With r2SCAN, we obtain for NpPuO6 (P-1) a V/N of 17.7 Å³/atom.